Q: What does GGA-PBE give for the Ti2NBr (11-20) surface in P-6m2 (7.7 Å thick)?
A: The DOS within ~0.2 eV of EF is 0.829 states/eV per atom.

Task: estimate the HSE result for GeSi3 in P3m1.
Answer: theoretical Eg^dir 1.361 eV

Q: What does r²SCAN give for the CaSiGe (11-20) surface in R3m (5.8 Å thick)?
A: The DOS within ~0.2 eV of EF is 0.758 states/eV per atom.

Task: estimate the PET-OMat-S+D3(BJ) (machine-learned potential) result for Ag4AlGa3Se4Te4 in C2.
Answer: formation enthalpy -0.32 eV atom⁻¹